DFT results

CdPb2S3 in I4/mmm (+1.5% (110) biaxial strain) was studied in r2SCAN, where its calculated smallest direct gap equals 1.362 eV.